Calculated properties

crystal  space group  case  functional  B0 [GPa]  lab value
Bi8Te3  R-3m  -  GFN1-xTB (tight binding)  69  -
In2Ga2PSb3  P-4m2  -  DFT (PBEsol)  52  -
La4In5Se13  Pbam  -  DFT (r2SCAN)  60  -
In2GaAlP4  P3m1  -  PET-OMAD-S (machine-learned potential)  72  -
V2MoCrN4  P-6m2  -  DFT (PBEsol)  363  -
anticotunnite Li2S  -  -  PBEsol+D3(BJ)  50  bulk modulus = 137 GPa (anti-PbCl2 type)
PbSi2Ge3  C222  -  PET-MAD-S 1.6 (machine-learned potential)  64  -
Nb2Ag  Cmmm  -  DFT (PBEsol)  169  -
Sc4YN5  I4/m  -  MACE-MPA-0 (machine-learned potential)  177  -
Ba2ScS4  I4/mmm  -  SevenNet-l3i5 (machine-learned potential)  48  -
K9NTe3  Pm-3m  -  DFT (r2SCAN)  17  -
NbIr2Al3  P4/mmm  cell parameters taken from NbNi2Al3  PET-OMat-S (machine-learned potential)  273  -